First-principles data

Crystal & Case & Theory & Remark & net magnetic moment per dopant [μ_B] & Atom-resolved magnetic moment M(O) [μ_B] & Moment carried by the atoms neighbouring oxygen [μ_B] \\
\hline
O-doped 3C-SiC (F-43m, 7.6×10²⁰ cm⁻³, 1.56% of Si sites substituted) & ordered neutral dopants, lattice constants fixed at pristine r2SCAN values, dopant site symmetry mm2, SOC neglected & LAK on r2SCAN geometries & not checked against measurements & 2 & 0.13 & 0.81 \\